compound & system & method & remark & result \\
\hline
α-cristobalite SiO2(101) terminated by 4.9 non-geminal single silanol groups per nm² & reaction O-Si(nPr)(OMe)2* + H → O-Si(OMe)2* + C3H8 (ligand's removal by a hydrogen atom; following O-H* + Si(nPr)(OMe)3 → O-Si(nPr)(OMe)2* + MeOH; the grafted Si is bonded to one O of the surface), 1.63 nm² cell & ωB97M-V//r2SCAN+rVV10 & not checked against measurements & forward reaction barrier from the adsorbed state 1.46 eV; ETS − E(separated reactants) 1.50 eV; ΔE‡_rev (adsorbed products) 1.99 eV; overall energy barrier including desorption (largest rise from any state to a later one) 1.50 eV \\
silicon (100) surface in the 2×1 reconstruction with one hydrogen atom at each end of every dimer & etch step (*Si)2(*SiH)Si(NH2) + HF(g) → (*Si)2SiF(NH2) + *SiH2 (HF breaking the Si-Si dimer bond), 1.18 nm² cell & RPBE//r2SCAN+rVV10 & r2SCAN+rVV10 missed its lab check on barriers & ΔE‡ relative to the adsorbed reactants 1.68 eV; energy of the transition state with respect to the infinitely separated reactants 1.40 eV; Ea (reverse) 2.27 eV \\